formula; symmetry; system; theory; remark; equilibrium log₁₀[c_pair/(c1 c2)] in dilute solution at 100 °C (c1 and c2 for unpaired atoms, all concentrations per host atom); equilibrium log₁₀[c_pair/(c1 c2)] in dilute solution at 400 °C (c1 and c2 for unpaired atoms, all concentrations per host atom)
aluminium; #225; interstitial N paired with Cu substituting for Al, supercell size: 108 sites; RPBE on rescaled r2SCAN geometries; "not checked against measurements; takes r2SCAN's k-mesh correction, which is too large for this functional; may not be converged with the k-mesh; only an order of magnitude, with no vibrational entropy"; 1.8; 1.6